{"compound": "W (110), bare", "system": "reaction Mo(CO)6 → Mo(CO)5* + CO* at a full inhibitor layer of benzenethiol (bound by PhSH → C6H5* + S* + ½ H2; 2.0 per nm²), less one molecule per cell,, lateral cell area 1.48 nm², under 10 Pa of gas", "method": "transition-state theory on rev-vdW-DF2//r²SCAN+rVV10", "remark": "not checked against measurements; an upper limit; with estimated vibrations", "log10 of the reaction probability per collision (250 °C)": 0.0}
{"compound": "native oxide of molybdenum, modeled as amorphous MoO3 with 4.1 OH per nm²", "system": "reaction OH* + BuPO3H2 → O2P(OH)Bu* + H2O (BuPO3H2 = butylphosphonic acid), lateral cell area 1.46 nm², under 10 Pa of gas", "method": "transition-state theory on HSE06-D3(BJ)//r²SCAN+rVV10", "remark": "r2SCAN+rVV10 missed its lab check on sticking probabilities; a higher saddle may lie on the way; no saddle was found; one patch of a glass that a learned potential made; the path is probably at a poor site", "log10 of the reaction probability per collision (250 °C)": -0.5}
{"compound": "gas-phase reaction H2O + Si(NH2)(OSiH3)3 → NH3 + Si(OH)(OSiH3)3", "system": "second reactant: a molecular model of an amino group on oxide; surface modeled: silicon oxynitride", "method": "transition-state theory with Eckart tunneling on ωB97M-V//ωB97X-D3(BJ)", "remark": "not checked against measurements", "log10 of the reaction probability per collision (100 °C, high-pressure limit)": -18.5, "log10 of the reaction probability per collision (200 °C, high-pressure limit)": -15.9, "log10 of the reaction probability per collision (300 °C, high-pressure limit)": -14.2, "log10 of the reaction probability per collision (400 °C, high-pressure limit)": -12.9}
{"compound": "Ru (0001), bare", "system": "reaction MoO2Cl2 → MoO2Cl* + Cl*, lateral cell area 1.01 nm², under 10 Pa of gas", "method": "transition-state theory on rev-vdW-DF2//r²SCAN+rVV10", "remark": "this method missed its lab check on sticking probabilities; an upper limit; no saddle was found", "log10 of the reaction probability per collision (250 °C)": 0.0}
{"compound": "gas-phase ligand-exchange reaction AlF3 + SiH2I2 → AlF2I + SiH2FI", "method": "transition-state theory with Eckart tunneling on ωB97M-V//ωB97X-D3(BJ)", "remark": "not checked against measurements; overstated, as the saddle lies below the reactants", "log10 of the reaction probability per collision (100 °C, high-pressure limit)": -4.3, "log10 of the reaction probability per collision (200 °C, high-pressure limit)": -4.4, "log10 of the reaction probability per collision (300 °C, high-pressure limit)": -4.5, "log10 of the reaction probability per collision (400 °C, high-pressure limit)": -4.6}
{"compound": "the gas-phase reaction Hf(MeCp)2(CH3)2 + cyclo[OSiH2OSiH2] → Hf(OSiH2OSiH2CH3)(MeCp)2(CH3)", "system": "second reactant: a molecular model of a siloxane ring of two Si; surface modeled: silica", "method": "transition-state theory with Eckart tunneling on ωB97M-V//ωB97X-D3(BJ)", "remark": "not checked against measurements; overstated, as the saddle lies below the reactants", "log10 of the reaction probability per collision (100 °C, high-pressure limit)": -7.5, "log10 of the reaction probability per collision (200 °C, high-pressure limit)": -7.5, "log10 of the reaction probability per collision (300 °C, high-pressure limit)": -7.4, "log10 of the reaction probability per collision (400 °C, high-pressure limit)": -7.3}
{"compound": "clean (001) surface of C54-type TiSi2", "system": "reaction Mo(NtBu)2(NMe2)2 → Mo(NtBu)2(NMe2)* + NMe2* (Mo(NtBu)2(NMe2)2 = bis(tert-butylimido)bis(dimethylamido)molybdenum), lateral cell area 1.57 nm², under 10 Pa of gas", "method": "transition-state theory on r²SCAN+rVV10", "remark": "this method missed its lab check on sticking probabilities; an upper limit; no saddle was found; other bonds change too; the slab has a lower form", "log10 of the reaction probability per collision (250 °C)": 0.0}
{"compound": "the gas-phase ligand exchange BBr3 + SiH3N(CH3)2 → BBr2N(CH3)2 + SiH3Br", "method": "transition-state theory with Eckart tunneling on ωB97M-V//ωB97X-D3(BJ)", "remark": "not checked against measurements; overstated, as the saddle lies below the reactants", "log10 of the reaction probability per collision (100 °C, high-pressure limit)": -1.9, "log10 of the reaction probability per collision (200 °C, high-pressure limit)": -2.9, "log10 of the reaction probability per collision (300 °C, high-pressure limit)": -3.5, "log10 of the reaction probability per collision (400 °C, high-pressure limit)": -4.0}
{"compound": "gas-phase reaction HfCl4 + C6H5OH → Hf(OC6H5)Cl3 + HCl", "system": "second reactant: a molecular model of a phenolic hydroxyl; surface modeled: an oxidised carbon mask, or a resist", "method": "transition-state theory with Eckart tunneling on ωB97M-V//ωB97X-D3(BJ)", "remark": "not checked against measurements", "log10 of the reaction probability per collision (100 °C, high-pressure limit)": -5.9, "log10 of the reaction probability per collision (200 °C, high-pressure limit)": -5.8, "log10 of the reaction probability per collision (300 °C, high-pressure limit)": -5.6, "log10 of the reaction probability per collision (400 °C, high-pressure limit)": -5.5}
{"compound": "Mo (110), bare", "system": "reaction MoCl5 → MoCl4* + Cl* at a full inhibitor layer of butyl(dimethylamino)dimethylsilane (bound by SiMe2(nBu)(NMe2) → SiC8H20N* + ½ H2; 2.0 per nm²), lateral cell area 1.54 nm², under 10 Pa of gas", "method": "transition-state theory on rev-vdW-DF2//r²SCAN+rVV10", "remark": "not checked against measurements; an upper limit; the inhibitors move aside, over an unknown barrier; with estimated vibrations", "log10 of the reaction probability per collision (400 °C)": 0.0}
{"compound": "gas-phase ligand-exchange reaction SiHCl3 + Al(CH3)3 → SiCl3CH3 + AlH(CH3)2", "method": "transition-state theory with Eckart tunneling on ωB97M-V//ωB97X-D3(BJ)", "remark": "not checked against measurements", "log10 of the reaction probability per collision (100 °C, high-pressure limit)": -17.9, "log10 of the reaction probability per collision (200 °C, high-pressure limit)": -15.4, "log10 of the reaction probability per collision (300 °C, high-pressure limit)": -13.7, "log10 of the reaction probability per collision (400 °C, high-pressure limit)": -12.5}
{"compound": "gas-phase reaction Hf(CH3O)3Cp + Si(NH2)4 → Hf(NHSi(NH2)3)(CH3O)3 + CpH", "system": "second reactant: a molecular model of an amino group; surface modeled: silicon nitride", "method": "transition-state theory with Eckart tunneling on ωB97M-V//ωB97X-D3(BJ)", "remark": "not checked against measurements; another of the model's groups binds in the highest saddle, which may lie too low", "log10 of the reaction probability per collision (100 °C, high-pressure limit)": -14.4, "log10 of the reaction probability per collision (200 °C, high-pressure limit)": -12.8, "log10 of the reaction probability per collision (300 °C, high-pressure limit)": -11.8, "log10 of the reaction probability per collision (400 °C, high-pressure limit)": -11.0}
{"compound": "the gas-phase ligand exchange MoF6 + AlH3 → MoHF5 + AlH2F", "method": "transition-state theory with Eckart tunneling on ωB97M-V//ωB97X-D3(BJ)", "remark": "not checked against measurements; overstated, as the saddle lies below the reactants", "log10 of the reaction probability per collision (100 °C, high-pressure limit)": -3.0, "log10 of the reaction probability per collision (200 °C, high-pressure limit)": -3.0, "log10 of the reaction probability per collision (300 °C, high-pressure limit)": -3.0, "log10 of the reaction probability per collision (400 °C, high-pressure limit)": -3.0}
{"compound": "pristine TiN(100)", "system": "reaction [Cl]* + Ru(EtCp)2 → EtCp* + [Cl]Ru(EtCp) (Ru(EtCp)2 = bis(ethylcyclopentadienyl)ruthenium) at a full inhibitor layer of trichloro(propyl)silane (bound by Si(nPr)Cl3 → SiC3H7Cl2* + Cl*; 1.7 per nm²), less one molecule per cell,, lateral cell area 1.78 nm², under 10 Pa of gas", "method": "transition-state theory on r²SCAN+rVV10", "remark": "not checked against measurements; no saddle was found; the products lie above the transition state; with estimated vibrations", "log10 of the reaction probability per collision (250 °C)": -30.1}
{"compound": "gas-phase N2H4 oxidative addition at (TMM)Ru(CO)2 forming (TMM)Ru(NH2)2(CO)2", "system": "tmm: trimethylenemethane", "method": "transition-state theory with Eckart tunneling on ωB97M-V//ωB97X-D3(BJ)", "remark": "this method missed its lab check on rates; spin-contaminated; needs a change of spin, so may be far slower; may be far slower at low pressure; the pair may be trapped as a complex", "log10 of the reaction probability per collision (100 °C, singlet path, high-pressure limit)": -31.4, "log10 of the reaction probability per collision (200 °C, singlet path, high-pressure limit)": -25.9, "log10 of the reaction probability per collision (300 °C, singlet path, high-pressure limit)": -22.2, "log10 of the reaction probability per collision (400 °C, singlet path, high-pressure limit)": -19.6}
{"compound": "the gas-phase protolysis BBr3 + HCOOH → BBr2OCHO + HBr", "method": "transition-state theory with Eckart tunneling on ωB97M-V//ωB97X-D3(BJ)", "remark": "this method missed its lab check on rates; overstated, as the saddle lies below the reactants", "log10 of the reaction probability per collision (100 °C, high-pressure limit)": -3.7, "log10 of the reaction probability per collision (200 °C, high-pressure limit)": -4.0, "log10 of the reaction probability per collision (300 °C, high-pressure limit)": -4.2, "log10 of the reaction probability per collision (400 °C, high-pressure limit)": -4.3}
{"compound": "the gas-phase ligand exchange TaCl5 + Al(C2H5)3 → Ta(C2H5)Cl4 + Al(C2H5)2Cl", "method": "transition-state theory with Eckart tunneling on ωB97M-V//ωB97X-D3(BJ)", "remark": "not checked against measurements; overstated, as the saddle lies below the reactants", "log10 of the reaction probability per collision (100 °C, high-pressure limit)": 0.0, "log10 of the reaction probability per collision (200 °C, high-pressure limit)": 0.0, "log10 of the reaction probability per collision (300 °C, high-pressure limit)": -0.5, "log10 of the reaction probability per collision (400 °C, high-pressure limit)": -1.3}
{"compound": "silyl-transfer reaction AlCl3 + SiH2Cl2 → Al(SiHCl2)Cl2 + HCl in the gas phase", "method": "transition-state theory with Eckart tunneling on ωB97M-V//ωB97X-D3(BJ)", "remark": "not checked against measurements", "log10 of the reaction probability per collision (100 °C, high-pressure limit)": -29.1, "log10 of the reaction probability per collision (200 °C, high-pressure limit)": -24.0, "log10 of the reaction probability per collision (300 °C, high-pressure limit)": -20.7, "log10 of the reaction probability per collision (400 °C, high-pressure limit)": -18.3}
{"compound": "insertion reaction Ti(CH3)Cl3 + SiH2 → Ti(SiH2Cl)(CH3)Cl2 in the gas phase", "method": "transition-state theory with Eckart tunneling on ωB97M-V//ωB97X-D3(BJ)", "remark": "this method missed its lab check on rates; in ωB97M-V at 300 °C it's limited by collisions, so only an upper bound; overstated, as the saddle lies below the reactants; may be far slower at low pressure", "log10 of the reaction probability per collision (100 °C, high-pressure limit)": 0.0, "log10 of the reaction probability per collision (200 °C, high-pressure limit)": 0.0, "log10 of the reaction probability per collision (300 °C, high-pressure limit)": 0.0, "log10 of the reaction probability per collision (400 °C, high-pressure limit)": 0.0}
{"compound": "the gas-phase reaction HfCl4 + Si(NH2)4 → Hf(NHSi(NH2)3)Cl3 + HCl", "system": "second reactant: a molecular model of an amino group; surface modeled: silicon nitride", "method": "transition-state theory with Eckart tunneling on ωB97M-V//ωB97X-D3(BJ)", "remark": "not checked against measurements; the pair has a much lower bound form, so the molecule may stay on the site instead; another of the model's groups binds in the highest saddle, which may lie too low; overstated, as the saddle lies below the reactants; the pair may be trapped as a complex", "log10 of the reaction probability per collision (100 °C, high-pressure limit)": -3.4, "log10 of the reaction probability per collision (200 °C, high-pressure limit)": -3.9, "log10 of the reaction probability per collision (300 °C, high-pressure limit)": -4.2, "log10 of the reaction probability per collision (400 °C, high-pressure limit)": -4.5}
{"compound": "addition RuO4(g) + CH3OH(g) → RuO3(CH3O)(OH)(g)", "method": "transition-state theory with Eckart tunneling on ωB97M-V//ωB97X-D3(BJ)", "remark": "not checked against measurements; may be far slower at low pressure", "log10 of the reaction probability per collision (100 °C, high-pressure limit)": -20.7, "log10 of the reaction probability per collision (200 °C, high-pressure limit)": -17.3, "log10 of the reaction probability per collision (300 °C, high-pressure limit)": -15.1, "log10 of the reaction probability per collision (400 °C, high-pressure limit)": -13.4}
{"compound": "gas-phase abstraction pathway from NbF5 + H to NbF4 + HF", "method": "transition-state theory with Eckart tunneling on ωB97M-V//ωB97X-D3(BJ)", "remark": "not checked against measurements", "log10 of the reaction probability per collision (100 °C, high-pressure limit)": -10.7, "log10 of the reaction probability per collision (200 °C, high-pressure limit)": -8.9, "log10 of the reaction probability per collision (300 °C, high-pressure limit)": -7.7, "log10 of the reaction probability per collision (400 °C, high-pressure limit)": -6.8}
{"compound": "gas-phase ligand-exchange reaction B(CH3)3 + AlCl3 → BCl(CH3)2 + Al(CH3)Cl2", "method": "transition-state theory with Eckart tunneling on ωB97M-V//ωB97X-D3(BJ)", "remark": "not checked against measurements", "log10 of the reaction probability per collision (100 °C, high-pressure limit)": -8.9, "log10 of the reaction probability per collision (200 °C, high-pressure limit)": -8.2, "log10 of the reaction probability per collision (300 °C, high-pressure limit)": -7.6, "log10 of the reaction probability per collision (400 °C, high-pressure limit)": -7.2}
{"compound": "a-Si3N4 slab terminated by NH2 (4.3 nm⁻²) and NH (4.3 nm⁻²)", "system": "reaction Mo(PhEt)2 → Mo(PhEt)* + PhEt (Mo(PhEt)2 = bis(ethylbenzene)molybdenum) at a full inhibitor layer of butanal (bound by butanal → C4H8O*; 0.9 per nm²), lateral cell area 1.16 nm², under 10 Pa of gas", "method": "transition-state theory on HSE06-D3(BJ)//r²SCAN+rVV10", "remark": "not checked against measurements; from a constrained structure, not a true saddle; its edge-sharing tetrahedra may be unusually reactive; one patch of a glass that a learned potential made; the slab has a lower form; with estimated vibrations", "log10 of the reaction probability per collision (250 °C)": -13.1}
{"compound": "the gas-phase reaction Mo(MeCp)(CO)(NO) + cyclo[NHSiH2NHSiH2] → MoH(cyclo[NSiH2NHSiH2])(MeCp)(CO)(NO)", "system": "second reactant: a molecular model of a silazane ring of two Si; surface modeled: silicon nitride", "method": "transition-state theory with Eckart tunneling on ωB97M-V//ωB97X-D3(BJ)", "remark": "not checked against measurements; a structure keeps a stray imaginary mode; overstated, as the saddle lies below the reactants; the pair may be trapped as a complex", "log10 of the reaction probability per collision (100 °C, high-pressure limit)": -4.1, "log10 of the reaction probability per collision (200 °C, high-pressure limit)": -4.4, "log10 of the reaction probability per collision (300 °C, high-pressure limit)": -4.7, "log10 of the reaction probability per collision (400 °C, high-pressure limit)": -4.8}
{"compound": "gas-phase reaction NH3 + SiH(OSiH3)3 → H2 + Si(NH2)(OSiH3)3", "system": "second reactant: a molecular model of a hydride; surface modeled: silica", "method": "transition-state theory with Eckart tunneling on ωB97M-V//ωB97X-D3(BJ)", "remark": "not checked against measurements", "log10 of the reaction probability per collision (100 °C, high-pressure limit)": -24.6, "log10 of the reaction probability per collision (200 °C, high-pressure limit)": -20.4, "log10 of the reaction probability per collision (300 °C, high-pressure limit)": -17.6, "log10 of the reaction probability per collision (400 °C, high-pressure limit)": -15.6}
{"compound": "gas-phase reaction Hf(MeCp)2(CH3)2 + HOSiH2OSiH2OH → Hf(OSiH2OSiH2OH)(MeCp)(CH3)2 + MeCpH", "system": "path: direct proton transfer from the second OH; second reactant: a molecular model of a pair of neighbouring silanols; surface modeled: silica; MeCpH: 1-methylcyclopentadiene", "method": "transition-state theory with Eckart tunneling on ωB97M-V//ωB97X-D3(BJ)", "remark": "not checked against measurements; part of the path wasn't followed, so the barrier may be higher", "log10 of the reaction probability per collision (100 °C, high-pressure limit)": -18.3, "log10 of the reaction probability per collision (200 °C, high-pressure limit)": -16.2, "log10 of the reaction probability per collision (300 °C, high-pressure limit)": -14.8, "log10 of the reaction probability per collision (400 °C, high-pressure limit)": -13.8}
{"compound": "methylated amorphous SiO2 (a model of SiOCH), with 2.8 Si-CH3 and 1.4 OH per nm²", "system": "reaction O-H* + Hf(NEtMe)4 → O-Hf(NEtMe)3* + HNEtMe (Hf(NEtMe)4 = tetrakis(ethylmethylamido)hafnium), 1.45 nm² cell, gas at 10 Pa", "method": "transition-state theory on ωB97M-V//r²SCAN+rVV10", "remark": "r2SCAN+rVV10 missed its lab check on sticking probabilities; an upper limit; no saddle was found; one patch of a glass that a learned potential made; the slab may have a lower form", "log10 of the reaction probability per collision (250 °C)": 0.0}
{"compound": "the gas-phase silylation TaCl5 + SiH4 → Ta(SiH3)Cl4 + HCl", "method": "transition-state theory with Eckart tunneling on ωB97M-V//ωB97X-D3(BJ)", "remark": "not checked against measurements", "log10 of the reaction probability per collision (100 °C, high-pressure limit)": -24.2, "log10 of the reaction probability per collision (200 °C, high-pressure limit)": -19.7, "log10 of the reaction probability per collision (300 °C, high-pressure limit)": -16.8, "log10 of the reaction probability per collision (400 °C, high-pressure limit)": -14.7}
{"compound": "protolytic elimination of HCl from CrO2Cl2 + HCOOH to form CrO2(HCOO)Cl in the gas phase", "method": "transition-state theory with Eckart tunneling on ωB97M-V//ωB97X-D3(BJ)", "remark": "this method missed its lab check on rates", "log10 of the reaction probability per collision (100 °C, high-pressure limit)": -14.3, "log10 of the reaction probability per collision (200 °C, high-pressure limit)": -12.4, "log10 of the reaction probability per collision (300 °C, high-pressure limit)": -11.2, "log10 of the reaction probability per collision (400 °C, high-pressure limit)": -10.3}
{"compound": "Pt (111), bare", "system": "reaction Mo(PhEt)2 → Mo(PhEt)* + PhEt* (Mo(PhEt)2 = bis(ethylbenzene)molybdenum), lateral cell area 1.07 nm², under 10 Pa of gas", "method": "transition-state theory on rev-vdW-DF2//r²SCAN+rVV10", "remark": "this method missed its lab check on sticking probabilities; a structure isn't fully relaxed; from a constrained structure, not a true saddle; its electronic state is in doubt; with estimated vibrations", "log10 of the reaction probability per collision (250 °C)": 0.0}
{"compound": "the gas-phase abstraction GeCl4 + SiH3 → GeCl3 + SiH3Cl", "method": "transition-state theory with Eckart tunneling on ωB97M-V//ωB97X-D3(BJ)", "log10 of the reaction probability per collision (100 °C, high-pressure limit)": -6.5, "log10 of the reaction probability per collision (200 °C, high-pressure limit)": -5.8, "log10 of the reaction probability per collision (300 °C, high-pressure limit)": -5.3, "log10 of the reaction probability per collision (400 °C, high-pressure limit)": -4.9}